With one-shot HSE06 on r²SCAN+rVV10 orbitals and geometries, we obtain for a free-standing (011) slab of monoclinic (P21/c) HfO2 with 8 cation layers (with 1 adsorbed HF per face in a 37 Å² surface unit cell) (remark: not checked against measurements; sensitive to the arrangement of H) an ionization potential change ΔI compared with the bare slab (bulk valence band top to vacuum level, both faces averaged) of 1.26 eV. Calculations on a free-standing (111) film of 5 cation layers cut from polar orthorhombic (Pca21) Hf0.5Zr0.5O2 (polar axis c, Hf and Zr in alternate planes, with 1 NH3 taken up on each face per 45 Å² cell) with one-shot HSE06 on r²SCAN+rVV10 orbitals and geometries (remark: not checked against measurements; sensitive to the arrangement of H) yield an ionization potential change ΔI compared with the bare slab (bulk valence band top to vacuum level, both faces averaged) of -1.24 eV.